DFT results

Cu4O2SeS in P2, -0.75% biaxial strain in the (001) plane by GGA-PBEsol (remark: doubtful) → average in-plane stress (tensile positive) -0.746 GPa
RbCdSb (rubidium cadmium antimonide) in P4/nmm, +2.4% (001) biaxial strain by GGA-PBEsol → average in-plane stress (tensile positive) 1.027 GPa
AlB₃N₄ in C2/m, -1% (001) biaxial strain by r2SCAN+rVV10 → average in-plane stress (tensile positive) -6.997 GPa
Hg₂Zn₃SeTe₄ in Imm2, -3% (001) biaxial strain by DFT-LDA → average in-plane stress (tensile positive) -1.901 GPa
Sc3InGa2N6 in P3m1, -3.6% biaxial strain in the (0001) plane, other dimensions held by GGA-PBEsol → average in-plane stress (tensile positive) -22.90 GPa
CoAsP in P21, -1.2% biaxial strain in the (001) plane by GGA-PBE (remark: doubtful) → average in-plane stress (tensile positive) -4.325 GPa
HfSSe in P2/m, +3% biaxial strain parallel to (100), zero out-of-plane strain by PBE+D3(BJ) → average in-plane stress (tensile positive) 4.189 GPa
PbSn₂SSe₂ in P3̄m1, -3.6% biaxial strain parallel to (112̄0), zero out-of-plane strain by GGA-PBEsol → average in-plane stress (tensile positive) -5.799 GPa
ordered Ge₁.₅Si₁.₅N₄ in P6̄, -2.25% biaxial strain parallel to (0001), zero out-of-plane strain by GGA-PBEsol → average in-plane stress (tensile positive) -11.86 GPa
ordered W₀.₅Mo₀.₅Te₂ in P3̄m1, +1.5% (0001) biaxial strain by rev-vdW-DF2 → average in-plane stress (tensile positive) 2.165 GPa
zinc-blende ZnS in F4̄3m, +2% biaxial strain parallel to (111), zero out-of-plane strain by GGA-PBEsol (remark: doubtful) → average in-plane stress (tensile positive) 3.296 GPa
PbSn4Se5 in I4/mmm, +2.4% biaxial strain in the (001) plane by GGA-PBE → average in-plane stress (tensile positive) 2.631 GPa